Computed values

Crystal  System  Theory  Remark  Nearest-neighbor distance of Ru [Å]
ruthenium interstitial in amorphous As$_{2}$Se$_{3}$  charge state +4, averaged over the lowest-energy site in each cell  r2SCAN  this method missed its lab check; a learned potential made the glass; the guest binds to a flaw of the glass in some cells  2.38